Calculated properties

Calculations on the (11-20) surface of BaSrF4 (space group R-3m) (4.3 Å film) with HSE06@PBE yield an E_vac − E_CBM of 0.96 eV.

With DFT (LDA), we obtain for the (010) facet of monoclinic In2SbBi (space group P2_1/m) (slab thickness = 9.7 Å) (remark: doubtful) a density of electronic states g(E) within roughly 0.2 eV on either side of the Fermi level of 0.355 states/eV per atom.

Calculations on the (110) facet of zincblende gallium(III) nitride (slab thickness = 11.1 Å) with DFT-PBEsol yield an E_vac − E_CBM of 4.26 eV. Measurements on GaN (P63mc) find an electron affinity of 4.11 eV.

Calculations on Bi-site Ti (TiBi) in tetragonal YBi2O4Cl (space group P4/mmm) (1 of 8 replaced) with DFT-PBE yield a lattice parameter along the a axis of 3.880 Å, a lattice constant c of 9.013 Å, an average distance from the dopant site to its 4 nearest neighbors of 1.948 Å and a relative change in volume per atom of -1.551 %.

With hybrid DFT (HSE06), we obtain for a 2D slab of tetradymite Bi2Te2S (thickness 1 layer) an E_vac − E_CBM of 4.39 eV.

Calculations on Ga-site Cd (CdGa) (site 2 of 3) in monoclinic Ga3AlN4 (space group Pm) (1 of 12 replaced) with DFT-PBE (remark: doubtful: the moment doesn't fit the electron count, so bands are partly filled on this k-mesh) yield a total magnetic moment per cell of 0.818 Bohr magnetons and a maximum spin magnetic moment on a single atom of 0.179 Bohr magnetons.

Calculations on a film, in (010) orientation, of TaNb (thickness ≈ 14 Å, indexed as {110} in the underlying cubic cell, V substituted for the outermost Nb) with LDA (VWN) yield a theoretical electronic band gap of 0.00 eV.

Calculations on rhombohedral In3GaO6 (space group R3) with LAK yield a theoretical maximum gap around the Fermi energy of 2.017 eV and a theoretical HOMO-LUMO energy gap ΔEHL of 2.017 eV.